Compound; Symmetry; Method; Energy of formation [eV per atom]
Cs2Rb3KH6; C2/m; r2SCAN+rVV10; -0.28
YRhNpO6; P-31c; DFT (r2SCAN); -2.73